DFT results

ordered Ga$_{0.5}$Al$_{0.5}$Sb (space group P$\bar{4}$m2, #115), biaxial ε$_{∥}$ = -1%, (001) plane / GGA-PBE / strain normal to the (001) plane 0.893 %
ordered Ta$_{0.5}$Nb$_{0.5}$Ir (space group P4/mmm, #123), biaxial ε$_{∥}$ = -1.6%, (001) plane / GGA-PBEsol / strain normal to the (001) plane 1.552 %
BaSrMo2O6 (space group P4/mmm), -3.6% biaxial strain in the (001) plane / GGA-PBEsol / strain normal to the (001) plane 2.079 %
MoB (space group I4$_{1}$/amd, #141), biaxial ε$_{∥}$ = -2.4%, (001) plane / LDA / strain normal to the (001) plane 1.790 %
BaSrBi (space group I4/mmm, #139), biaxial ε$_{∥}$ = -2%, (001) plane / GGA-PBEsol / strain normal to the (001) plane 0.976 %
Na2Li3F5 (space group I4/mmm), -3% biaxial strain in the (001) plane / GGA-PBEsol / strain normal to the (001) plane 1.657 %
scheelite-type SrWO$_{4}$, biaxial ε$_{∥}$ = -3%, (001) plane / r²SCAN / strain normal to the (001) plane 2.724 %
W$_{2}$TiGeSi$_{5}$ (space group I4mm, #107), biaxial ε$_{∥}$ = +3%, (001) plane / GGA-PBEsol / strain normal to the (001) plane -1.213 %
ordered Hf$_{0.25}$Zr$_{0.75}$O$_{2}$ (space group P$\bar{4}$m2, #115), biaxial ε$_{∥}$ = +0.75%, (001) plane / GGA-PBE / strain normal to the (001) plane -0.296 %
Sr$_{2}$TiMnO$_{6}$ (space group P4/mmm, #123), biaxial ε$_{∥}$ = +1.6%, (001) plane / GGA-PBEsol (remark: not the ground state) / strain normal to the (001) plane -0.928 %
Co$_{4}$Hf$_{4}$Si$_{7}$ (space group I4/mmm, #139), biaxial ε$_{∥}$ = -1%, (001) plane / GGA-PBE / strain normal to the (001) plane 0.507 %
tetragonal K$_{2}$SnBr$_{6}$, biaxial ε$_{∥}$ = -1.2%, (001) plane / GGA-PBE / strain normal to the (001) plane 1.130 %
Y$_{2}$VPO$_{8}$ (space group I$\bar{4}$m2, #119), biaxial ε$_{∥}$ = -3%, (001) plane / r²SCAN / strain normal to the (001) plane 1.844 %
ordered CsCl$_{0.5}$Br$_{0.5}$ (space group P4/mmm, #123), biaxial ε$_{∥}$ = +3%, (001) plane / GGA-PBEsol / strain normal to the (001) plane -1.260 %
LuBa$_{2}$Cu$_{3}$O$_{6}$ (space group P4/mmm, #123), biaxial ε$_{∥}$ = -1.6%, (001) plane / r²SCAN / strain normal to the (001) plane 1.452 %
MnFe$_{2}$Ni$_{9}$ (space group P4/mmm, #123), biaxial ε$_{∥}$ = -0.5%, (001) plane / GGA-PBEsol / strain normal to the (001) plane 0.581 %
Ba$_{2}$Mn$_{2}$Sb$_{3}$Bi (space group I4mm, #107), biaxial ε$_{∥}$ = +1.5%, (001) plane / GGA-PBE / strain normal to the (001) plane -1.308 %
RuPdZnPb (space group P4mm), +0.8% biaxial strain in the (001) plane / GGA-PBEsol / strain normal to the (001) plane -0.836 %
TiTaO$_{4}$ (space group P$\bar{4}$2$_{1}$m, #113), biaxial ε$_{∥}$ = -2.25%, (001) plane / r²SCAN / strain normal to the (001) plane 2.260 %
SrLaCuO4 (space group I4mm), +3% biaxial strain in the (001) plane / r²SCAN / strain normal to the (001) plane -2.601 %
Hg$_{2}$SnSe$_{4}$ (space group I$\bar{4}$, #82), biaxial ε$_{∥}$ = -3%, (001) plane / LDA / strain normal to the (001) plane 3.660 %
GeSiO4 (space group P-421m), -1% biaxial strain in the (001) plane / GGA-PBEsol / strain normal to the (001) plane 0.595 %
TiWCo$_{6}$ (space group P4/mmm, #123), biaxial ε$_{∥}$ = +1.5%, (001) plane / GGA-PBE / strain normal to the (001) plane -1.404 %
Sc$_{5}$In$_{2}$N$_{7}$ (space group I4/mmm, #139), biaxial ε$_{∥}$ = -2.25%, (001) plane / GGA-PBEsol / strain normal to the (001) plane 1.620 %